Computed values

a free-standing (111) film of 8 cation layers cut from polar orthorhombic (Pca21) ZrO2, polar axis c, with 1 × (F⁻ added on the positive face and O replaced by F on the negative face) per 46 Å² cell by r2SCAN+rVV10 (remark: not checked against measurements) => effective coordination number in cation layer 1 (counted from the polarization's positive face) 5.9, effective coordination number in cation layer 2 (counted from the polarization's positive face) 6.7, effective coordination number in cation layer 3 (counted from the polarization's positive face) 6.8, effective coordination number in cation layer 4 (counted from the polarization's positive face) 6.8, effective coordination number in cation layer 5 (counted from the polarization's positive face) 6.8, effective coordination number in cation layer 6 (counted from the polarization's positive face) 6.8